According to PET-MAD-S 1.6 (machine-learned potential), Sc2InN3 in P-3m1 (+1.2% isotropic strain within the (0001) plane) has a lowest optical phonon frequency at Γ (imaginary shown as negative) of 130.8 cm⁻¹. According to DFT-PBE, Al4P2AsSb in P-42m (-1.2% axial strain in the [110] direction) has an average volume per atom of 23.5 Å3/atom. According to MACE-MPA-0 (machine-learned potential), Na3YBr6 in Fm-3m has a ΔEf of -1.71 eV per atom. According to DFT-r2SCAN, L10 MnGa in P4/mmm has a net magnetization of 1.42 μB/atom.